Computed values

| compound | functional | remark | result |
|---|---|---|---|
| junction between In0.4375Al0.125Ga0.4375P and AlAs on GaAs(001) | HSE06+SOC | - | conduction band offset (AlAs relative to In0.4375Al0.125Ga0.4375P) -0.170 eV; valence band offset (In0.4375Al0.125Ga0.4375P relative to AlAs) 0.012 eV; calculated energy gap of In0.4375Al0.125Ga0.4375P 2.129 eV; calculated energy gap of AlAs 1.971 eV |
| junction between AlGaN (81.25% Al) and InGaN (6.25% In) on GaN(0001) | HSE06+SOC | - | conduction band offset (In0.0625Ga0.9375N relative to Al0.8125Ga0.1875N) -1.199 eV; calculated energy gap of Al0.8125Ga0.1875N 4.669 eV; calculated energy gap of In0.0625Ga0.9375N 2.962 eV |
| GaSb/AlAs0.1875Sb0.8125 on InAs(001) | HSE06+SOC | - | conduction band offset (AlAs0.1875Sb0.8125 relative to GaSb) 0.298 eV; valence band offset (GaSb relative to AlAs0.1875Sb0.8125) 0.563 eV; calculated energy gap of GaSb 0.610 eV; calculated energy gap of AlAs0.1875Sb0.8125 1.472 eV |
| Ba0.5Sr0.5TiO3/K0.5Ag0.5NbO3 on SrTiO3(001) | a dielectric-dependent hybrid+SOC | this method failed a lab check: barrier for electrons | conduction band offset (K0.5Ag0.5NbO3 relative to Ba0.5Sr0.5TiO3) -0.436 eV |